DFT results

* antiperovskite Ca₃NSb, external pressure of 1.5 GPa: HSE06@PBE calculated E_g^dir 1.290 eV